Computed values

When YMgCo2Ni2 (Imm2) is calculated with r2SCAN+rVV10, the formation energy is -0.18 eV/atom. We ran r2SCAN+rVV10 on FeBiSr2S5 (Pnma) and found that its formation energy is -1.38 eV/atom.